Calculated properties

formula	space group	system	theory	result
rhombohedral BaSc2FeO6	R-3	-	rSCAN	magnetic moment per atom 0.20 Bohr magnetons per atom
Fe3B2	P4/mbm	-	PET-OMat-S (machine-learned potential)	bulk elastic modulus 220 GPa
rhombohedral SrIn2CdCl6	R3	lattice fixed to that of CaIn2CdCl6	GGA-PBEsol	bulk elastic modulus 28 GPa
orthorhombic Ba3ZrTi2O9	Pmm2	under biaxial strain of +3% in the (010) plane	MACE-MPA-0 (machine-learned potential)	elastic strain energy 14.97 meV per atom; mean in-plane stress (negative in compression) 5.202 GPa